First-principles data

| formula | symmetry | case | theory | remark | result |
|---|---|---|---|---|---|
| monoclinic ordered Sc0.5In0.25Ga0.25N | P2/m, No. 10 | - | DFT (r2SCAN) | - | shortest bond length from Sc to its first coordination sphere 2.209 Å; longest center-to-vertex distance in the Sc coordination polyhedron 2.277 Å |
| orthorhombic ordered Ge0.5Si4.5C | Pmm2, No. 25 | +0.8% uniaxial strain along [100] | rev-vdW-DF2 | - | mean density of states in a window of roughly ±0.4 eV centred on E_F 0.049 states/eV per atom |
| orthorhombic ordered YNi4Sn0.5Ge0.5 | Immm, No. 71 | - | hybrid DFT (HSE06) | - | computed electronic band gap 0.00 eV |
| trigonal Mg2CdO3 | P-3m1, No. 164 | - | DFT (PBEsol) | doubtful | κ_L along the c axis at 300 K 7.185 W/(m K) |
| monoclinic AgInSTe | Cc, No. 9 | - | DFT (r2SCAN) | without LO-TO splitting | top zone-centre optical mode 295 cm^-1 |
| tetragonal Mg5HgO6 | P4/mmm, No. 123 | - | DFT (PBEsol) | - | elastic stiffness coefficient c33 180.5 GPa; elastic stiffness coefficient c44 70.76 GPa; VRH Poisson's ratio 0.286; aggregate compressional wave velocity V_P 6.574 km s⁻¹; transverse sound velocity v_t of the polycrystalline aggregate 3.597 km s⁻¹; Θ_D (elastic) 544.4 K |
| orthorhombic La2PdIrIn4 | Amm2, No. 38 | - | DFT (r2SCAN) | - | atomic volume 23.6 Å^3/atom |
| orthorhombic GeBr2 | P2_12_12_1, No. 19 | - | hybrid DFT (HSE06) | - | computed direct band gap 2.506 eV |